Computed values

LAK on r2SCAN geometries run on MgZnO2 (space group 26, Pmc2₁) with an W concentration of 6.6×10²⁰ cm⁻³ on Mg sites (3.12% of them), ordered alloy, periodic array of neutral dopants, at the undoped r2SCAN lattice, site symmetry m, no spin-orbit coupling (remark: not checked against measurements; another form is close in energy, and other methods may prefer it) finished: mean energy of the majority-spin W d level in the conduction band (above the valence band edge) = 4.57 eV, bottom of the majority-spin W d level in the conduction band (above the valence band edge) = 4.40 eV, top of the majority-spin W d level in the conduction band (above the valence band edge) = 4.72 eV, filling of the majority-spin W d level in the conduction band = 0.0 %, share on W of the majority-spin W d level in the conduction band = 64 %